Computed values

formula, symmetry, system, method, lattice thermal conductivity (κ_l) along [100] [W m-1 K-1], κ_ph ∥ b [W m-1 K-1], c-axis phonon thermal conductivity k_ph [W m-1 K-1]
monoclinic Cu3In2(PO4)4, P21/c, at 600 K, r2SCAN meta-GGA, 2.1, 2.6, 2.2